First-principles data

formula  symmetry  system  functional  remark  result
MnPd2  C2/m  -  HSE06  not the ground state  magnetic moment per atom 1.60 Bohr magnetons per atom
FrInSe$_{2}$  R$\bar{3}$m  -  PBEsol  -  incompressibility 38 GPa
BaSr$_{2}$Sb$_{2}$  P$\bar{3}$m1  -  LDA  -  G$_{H}$ 16.86 GPa; Young's modulus (Voigt–Reuss–Hill average) 43.27 GPa; elastic stiffness constant C$_{11}$ 62.93 GPa; elastic stiffness constant C$_{12}$ 26.41 GPa; elastic stiffness constant C$_{13}$ 24.62 GPa
P2Se5  Fdd2  on the lattice of As2Se5  r2SCAN  -  average high-frequency dielectric constant 4.388; directionally averaged long-wavelength refractive index 2.095